First-principles data

formula	symmetry	theory	formation energy referenced to the P4/mmm phases of Ni₂CuSn and Co₂CuSn [meV atom⁻¹]	Poisson's ratio (Hill)	polycrystalline longitudinal sound velocity [km/s]	polycrystalline shear wave velocity [km/s]	Debye temperature from elastic constants [K]
Co₃NiCu₂Sn₂	Fmmm	PBEsol	-4.416	0.320	5.317	2.736	391.4